Compound; Symmetry; Case; Theory; Result
hexagonal SnTi2; P6_3/mmc, hexagonal; +1% biaxial strain in the (0001) plane; PBE; "elastic strain energy 3.666 meV/atom; half-trace of the in-plane stress tensor (compression negative) 2.740 GPa"
cubic BiAgKCsBr6; F-43m, cubic; +2.25% biaxial strain in the (110) plane; PET-MAD-S 1.6 (machine-learned potential); "elastic strain energy 1.735 meV/atom; half-trace of the in-plane stress tensor (compression negative) 0.513 GPa"
tetragonal AlPO4; I-4, tetragonal; -2% biaxial strain in the (001) plane; PBEsol; "elastic strain energy 1.279 meV/atom; half-trace of the in-plane stress tensor (compression negative) -0.650 GPa"
Ga8Se7S; Cm; +2.25% shear strain between [100] and [010]; PET-OMat-S+D3(BJ) (machine-learned potential); "elastic strain energy 1.281 meV/atom; shear stress σs 0.787 GPa"